Formula; Symmetry; System; Functional; Result
actinium oxybromide; P4/nmm; (101) face, slab thickness = 11.1 Å; hybrid DFT (HSE06); E_vac − E_VBM 4.99 eV
In5S7; C2/m; Se substituting for S (site 3 of 4), 1 in 21; DFT (r2SCAN); electronic DOS in a window of about ±0.4 eV centered on the Fermi energy 0.146 states/eV per atom
Zr3Ti2Ag; P4/mmm; (110) surface, 8.7 Å film; mTASK; electronic DOS in a window of about ±0.2 eV centered on the Fermi energy 1.122 states/eV per atom
LaNiGeN; P4/nmm; (100) face, slab thickness = 3.8 Å; optB88-vdW; electronic DOS in a window of about ±0.2 eV centered on the Fermi energy 0.270 states/eV per atom
MgLa2Zn3Al4; P-4m2; V_Zn^{×} center (4-fold site), 30-atom cell, μi = μi(pure element); DFT (PBEsol); energy of formation 2.23 eV
SrLa2InN; P4/mmm; neutral La-on-Sr antisite, 30-atom cell, from the pure elements; DFT (PBEsol); energy of formation -0.57 eV
La5Ru2Ga; Fmmm; Y substituting for La (site 1 of 3), 1 in 20; DFT (PBEsol); substitution energy E_sub -0.06 eV
Zn2SnSe2S2; P2; -; hybrid DFT (HSE06); "average bond length from Se to its 3 closest atoms 2.494 angstrom; average bond length from S to its 3 closest atoms 2.384 angstrom"